Calculated properties

NbGa3 on top of Si(001) by r²SCAN with HSE06 band edges (remark: this method failed its lab check) => electron barrier 0.37 eV, hole barrier 0.75 eV
IrTe2 on top of SiGe(110) by r²SCAN with HSE06 band edges (remark: this method failed its lab check) => electron barrier 0.84 eV, hole barrier 0.20 eV
SrTiO3/PbZr0.5Sn0.5O3 interface (substrate: KTaO3(001)) by a dielectric-dependent hybrid + spin-orbit coupling => hole barrier from the first layer into the second -0.360 eV, calculated first layer's gap 3.371 eV, calculated second layer's gap 3.101 eV
RhPb2 on GaSb(110) by DFT (r2SCAN) => interface energy 0.42 J/m²
I4/mmm SrGa4(112) on I4/mmm Sr2ZnN2(001) by r²SCAN+rVV10 (remark: this method failed a lab check: work of separation) => work of separation 0.88 J/m²
WSi2N4 on phosphorene by r²SCAN+rVV10 => binding energy 19.32 meV/Å², spacing 3.436 Å, interface dipole -0.168 eV
CoGa3 on top of c-BN(110) by DFT (r2SCAN) => interface energy 3.57 J/m²
a-HfSiO4/crystalline TaW interface by DFT (r2SCAN) (remark: a learned potential made the glass; this method failed its lab check) => effective work function 4.532 eV